First-principles data

Na3Ca2NpSe6 (space group C2/m) was studied in r²SCAN+rVV10, where its largest local spin moment inside an integration sphere equals 2.63 μB.
CsGeICl2 (space group Cm) was studied in r²SCAN+rVV10, where its Ge–Cl nearest-neighbor distance equals 2.34 angstrom, its Ge–I nearest-neighbor distance equals 2.94 angstrom and its Cs–Cl nearest-neighbor distance equals 3.77 angstrom.